r2SCAN shifted to the HSE06 gap predicts that stannite-type CZTS has a n(E ⊥ c) at 589 nm of 2.97 and a refractive index for 589 nm light polarised parallel to the c-axis of 3.14. When Cu2ZnSnS4 (I-4) is measured, the refractive index is 2.812 (at 619.9 nm, 300 K, spectroscopic ellipsometry) and the refractive index is 2.817 (at 590.4 nm, 300 K, spectroscopic ellipsometry). r2SCAN+U+rVV10 shifted to the HSE06 gap predicts that rubidium copper iron chloride (RbCuFe2Cl8) in C2/m has an index of refraction at 589 nm for light polarized 13° from the c-axis of 2.68, an index of refraction for b-polarized light (589 nm) of 3.69 and a n (λ = 589 nm, E at 23° to a) of 3.82. r2SCAN+rVV10 shifted to the HSE06 gap predicts that C10H13NO4 in P-1 has a refractive index for 589 nm light polarised at an angle of 46° to the b-axis of 1.54, an index of refraction at 589 nm for light polarized 35° from the c-axis of 1.66 and a n (λ = 589 nm, E at 40° to a) of 1.88. r2SCAN shifted to the HSE06 gap predicts that lithium strontium osmium nitride (LiSr2OsN4) in P21/m has a principal refractive index at 589 nm (axis close to the bc-plane normal) of 1.74, an index of refraction for b-polarized light (589 nm) of 1.71 and an index of refraction at 589 nm for light polarized 9° from the c-axis of 2.25. r2SCAN shifted to the HSE06 gap gives silver gold fluoride (Ag5AuF4) in Cm a n (λ = 589 nm, E at 40° to a) of 2.59, an index of refraction for b-polarized light (589 nm) of 2.61 and an index of refraction at 589 nm for light polarized 17° from the c-axis of 2.91. r2SCAN+rVV10 shifted to the HSE06 gap gives C20H20Cl2CoN4O10 in P-1 a n (λ = 589 nm, E at 26° to a) of 1.51, a refractive index for 589 nm light polarised at an angle of 38° to the b-axis of 1.82 and an index of refraction at 589 nm for light polarized 39° from the c-axis of 1.86. r2SCAN shifted to the HSE06 gap predicts that ZnV2Te2O10 in P-1 has a n (λ = 589 nm, E at 37° to a) of 2.35, a n (λ = 589 nm, E at 54° to a) of 2.47 and a refractive index for 589 nm light polarised at an angle of 36° to the b-axis of 2.66. r2SCAN shifted to the HSE06 gap gives sodium lithium iridium oxide (Na2LiIrO4) in P2/m an index of refraction at 589 nm for light polarized 49° from the c-axis of 2.07, an index of refraction for b-polarized light (589 nm) of 2.27 and a n (λ = 589 nm, E at 31° to a) of 2.86. r2SCAN shifted to the HSE06 gap gives GdAlO3 (gadolinium aluminate) in Imma a refractive index at 589 nm for light polarized along a of 2.00, an index of refraction for b-polarized light (589 nm) of 1.98 and a refractive index for 589 nm light polarised parallel to the c-axis of 2.03. r2SCAN+U+rVV10 shifted to the HSE06 gap gives barium manganese chloride (BaMnCl6) in C2/c an index of refraction at 589 nm for light polarized 23° from the c-axis of 2.39, a n (λ = 589 nm, E at 24° to a) of 2.52 and an index of refraction for b-polarized light (589 nm) of 2.79. r2SCAN+rVV10 shifted to the HSE06 gap gives BaH2S8 in P-1 a n (λ = 589 nm, E at 40° to a) of 2.06, an index of refraction at 589 nm for light polarized 47° from the c-axis of 2.38 and an index of refraction at 589 nm for light polarized 44° from the c-axis of 2.54. r2SCAN+rVV10 shifted to the HSE06 gap gives C8H9Cl2NO4 in P-1 a refractive index for 589 nm light polarised at an angle of 33° to the b-axis of 1.71, an index of refraction at 589 nm for light polarized 8° from the c-axis of 1.91 and a n (λ = 589 nm, E at 33° to a) of 2.37.